Compound  Space group  Theory  Remark  Mixing enthalpy with respect to Fmmm Nb$_4$Pd and Fmmm Zr$_4$Pd [meV per atom]
Zr$_5$Nb$_3$Pd$_2$  Amm2, orthorhombic  vdW-DF3-opt2  doubtful: the cell and its end members may not have kept one structure  97.72